DFT results

low-cristobalite SiO$_{2}$(101) (single-silanol coverage: 4.9 nm⁻²), band of the bend of OH bonded to Hf and Si (one mode per cell) at the reacting site before the step O-HfCl3* + Me2NNH2 → O-HfCl2(NHNMe2)* + HCl (earlier: HfCl4 binds at O-H and loses Cl as HCl), 1.6 nm² cell / DFT (PBEsol) (remark: not checked against measurements; rough, from few k-points) / infrared intensity (per cell, summed over both in-plane directions) 120 km/mol